Task: estimate the transition-state theory on optB88-vdW//r²SCAN+rVV10 (no better than guessing on published processes) result for the initial uptake of MoF6 with no inhibitor on θ-TaN(0001), with a full layer of NH in the places of the next N versus amorphous Si3N4 with 4.3 NH2 and 4.3 NH per nm² (precursor supplied at 10 Pa) (remark: r2SCAN+rVV10 missed its lab check on sticking probabilities; first steps on ideal surfaces, not a film's selectivity; one patch of a glass that a learned potential made; the slab has a lower form; this approach missed its lab check on selectivity; uptake on NH-covered TaN may be too high).
Answer: log10 uptake-rate selectivity of NH-covered TaN over Si3N4 at 400 °C -3.8